| Compound | Symmetry | System | Theory | Work function [eV] |
|---|---|---|---|---|
| Y3Ir2PdIn2Sn | Amm2 | (010) surface, ending in In over Ir | r2SCAN | 4.14 |